PBE0-D3(BJ)//ωB97X-D3(BJ) predicts that the gas-phase dissociation AcOtBu → CH3C(O)OC(CH3)2 + CH3 (parent molecule: tert-butyl acetate) (remark: not checked against measurements) has a bond dissociation energy at 0 K of 3.54 eV. LC-ωPBE-D3(BJ)/SMD//B3LYP-D4 gives the aqueous oxidation of the Ge-Si bond of GeH-Si at a corner of a ten-atom cage cut from silicon and capped with H, as on a (111) face, with Si elsewhere (a cluster model of SiGe) by peracetic acid (concerted oxidation pathway, an alternative to the lowest one located, 3 additional explicit waters, etchant concentration 1 mol/L) (remark: this method missed its lab check; ωB97M-V's barriers for Ge and SiGe are far above those from measured etch rates) a Gibbs energy barrier at 25 °C (largest rise from the reactants or any minimum reached first) of 137.2 kJ/mol. r2SCAN-D4//ωB97X-D3(BJ) gives dissociative electron attachment to gas-phase MoOCl(NH<sub>2</sub>) forming NH<sub>2</sub>⁻ and MoOCl (remark: not checked against measurements; a ground state's spin is unsure) a thermochemical threshold energy at 0 K of 3.09 eV. HSE06-D3(BJ)//r2SCAN+rVV10 with a CCSD(T) cluster correction predicts that the etch step (*N)SiF3 + HF(g) + H2O(g) → *NH + H2O(g) + SiF4(g) (HF breaking the last Si-N back bond, with H2O as the proton's relay; once the site has reacted with 2 HF) on β-Si<sub>3</sub>N<sub>4</sub>(0001) with 6.0 × 10¹⁴ OH/cm² and 6.0 × 10¹⁴ NH/cm² (simulation box with 1.50 nm² in-plane area) (remark: r2SCAN+rVV10 missed its lab check on barriers; the surface is metastable, as it has a lower form) has an activation barrier (from the adsorbed state) of 1.55 eV, a transition-state energy (relative to the separated reactants) of 0.49 eV and a reverse barrier (from the adsorbed products) of 2.18 eV.